Computed values

crystal  space group  system  method  remark  result  measured
Pb$_2$ZrTiO$_6$  Pmm2  -2.25% (001) biaxial strain  rev-vdW-DF2  doubtful  electron effective mass 1.12 m_0  -
ScGa$_2$AlO$_6$  R3  -  DFT-PBEsol  without LO-TO splitting  highest-frequency Γ mode without LO–TO splitting 673 1/cm  -
GeBi$_2$SeTe$_3$  R3m  -  vdW-DF  -  V/N 36.0 Å³/atom  -
Y$_2$CoNiO$_6$  P4mm  with the lattice vectors of Bi$_2$CoNiO$_6$  DFT-PBE  -  average DOS within approximately ±0.2 eV of the Fermi level 0.373 states/eV per atom; spin polarisation of the electronic states near the Fermi level -47.86 %; highest spin moment of any atom 0.793 μ_B  -
Fe3Co6GeSi2  P-3m1  -  DFT-PBE  -  computed band gap E$_g$ 0.00 eV  -
La$_2$Y$_2$Si$_3$  P$\bar{6}$m2  -  DFT (r2SCAN)  -  a 4.772 Å; cell parameter along the c axis 11.24 Å; mass density 4.043 g/cm³; mean nearest-neighbor separation 2.789 Å; minimum first-shell distance around Y 2.755 Å; maximum first-shell bond length around yttrium 3.020 Å  -
AuCd$_3$  Pm$\bar{3}$m  -  DFT-PBEsol  -  ΔE$_f$ -0.09 eV atom⁻¹  -
ZnPbO$_2$  P4mm  uniaxial [110] strain of -0.8%  HSE06@PBE  -  computed smallest direct gap 3.079 eV  -
TiPtSe$_2$Te$_2$  P$\bar{3}$m1  under an applied pressure of 1 GPa  hybrid DFT (HSE06)  -  highest spin moment of any atom 0.219 μ_B  -
PbLa$_2$TiO$_6$  R$\bar{3}$  -  DFT-PBE  -  low-frequency dielectric constant 114.2  -
Mg$_2$Co$_3$Cu$_3$C$_2$  P$\bar{4}$m2  under an applied pressure of 7.5 GPa  WC  -  average DOS within approximately ±0.2 eV of the Fermi level 0.583 states/eV per atom  -
2H-SiGe  -  -  DFT-PBEsol  -  V/N 21.4 Å³/atom  -
AgAu$_2$Pt  F$\bar{4}$3m  -  DFT-PBE  doubtful: it includes the strain energy of another functional's geometry  ΔE$_f$ 0.09 eV atom⁻¹  -
LaPbAlNbO$_6$  F$\bar{4}$3m  -  MACE-MPA-0 (machine-learned potential)  without LO-TO splitting  highest-frequency Γ mode without LO–TO splitting 733 1/cm  -
RbFe$_2$Bi$_2$  I4/mmm  antiferromagnetic order between adjacent (100) planes  PW91  -  magnetic moment 0.00 μB per atom  -
Ru$_4$GeSi$_3$  R3  -  SevenNet-0 (machine-learned potential)  without LO-TO splitting  highest-frequency Γ mode without LO–TO splitting 347 1/cm  -
BiSbSe$_3$  -  free-standing 2D crystal  HSE06@PBE  -  computed band gap E$_g$ 1.15 eV  -
IrRu$_2$NiGe$_2$  P$\bar{4}$m2  -  DFT-PBE  -  ΔE$_f$ -0.03 eV atom⁻¹  -
MgZn$_4$S$_5$  R3m  -  r2SCAN+D3(BJ)  -  hole conductivity effective mass (directional harmonic mean) 0.501 m_0  -
LiPSe$_2$  Cc  -  DFT-PBEsol  -  ΔE$_f$ -0.56 eV atom⁻¹  -
AlGe2TaO6  Fm-3m  -  SevenNet-l3i5 (machine-learned potential)  -  ΔE$_f$ -1.89 eV atom⁻¹  -
CuCo2O4  Fd-3m  +0.8% biaxial strain in the (001) plane  DFT-PBE  -  magnetic moment 0.14 μB per atom  -
lacunar spinel Mo$_4$AlS$_8$  F$\bar{4}$3m  -0.75% (001) biaxial strain  DFT-PBEsol  -  computed band gap E$_g$ 0.00 eV  -
Ni$_{21}$Ga$_2$B$_6$  Fm$\bar{3}$m  -  DFT-PBE  -  V/N 9.9 Å³/atom  -
Sc$_3$InN$_4$  C2/m  -  DFT-PBEsol  without LO-TO splitting  highest-frequency Γ mode without LO–TO splitting 612 1/cm  -
Cd$_2$I$_3$Cl  R$\bar{3}$m  -0.8% (0001) biaxial strain  PBE+D3(BJ)  -  electron effective mass 0.44 m_0  -
LuScTa$_2$O$_8$  P2  -  DFT-PBE  -  computed band gap E$_g$ 4.27 eV  -
HfTiO$_4$  Pmma  Pmma ordered phase, 100% dissimilar pairs  DFT-PBEsol  -  mass density 4.348 g/cm³; mean nearest-neighbor separation 1.902 Å; a 6.192 Å; unit-cell edge length b 3.875 Å; cell parameter along the c axis 9.245 Å  HfTiO4 (Pbcn): density 7.21 g/cm³
cubic perovskite CsPbBr$_3$  -  uniaxial [110] strain of +1.2%  DFT-PBEsol  -  electron effective mass 0.19 m_0  -
Ge$_2$SbInSe$_5$  P3m1  -  DFT (LDA)  -  ΔE$_f$ -0.30 eV atom⁻¹  -
PtPb$_4$  P4/nbm  -  DFT-PBE  -  average DOS within approximately ±0.2 eV of the Fermi level 0.503 states/eV per atom  -
NbTaN$_2$  P$\bar{6}$m2  -  DFT-PBEsol  -  V/N 10.7 Å³/atom  -